[vdW-DF] SrCa2LaRh (space group P4/mmm): formation enthalpy = -0.4 eV per atom
[PBEsol] Ni4SeTe3 (space group R3m): formation enthalpy = -0.1 eV per atom
[HSE06] In2Ga3N5 (space group I-4m2): formation enthalpy = -0.3 eV per atom
[MS-PBEl] MgLaSn (space group I4/mmm) (remark: doubtful: it includes the strain energy of another functional's geometry): formation enthalpy = -0.7 eV per atom
[vdW-DF-cx] NaRhS2 (space group P-3m1): formation enthalpy = -1.0 eV per atom
[r2SCAN] K2RbYI6 (space group R3): formation enthalpy = -1.8 eV per atom
[MACE-MPA-0+D3(BJ) (machine-learned potential)] LaGeNO2 (space group Imma): formation enthalpy = -2.0 eV per atom
[SevenNet-l3i5 (machine-learned potential)] YAgO (space group P4/nmm): formation enthalpy = -1.9 eV per atom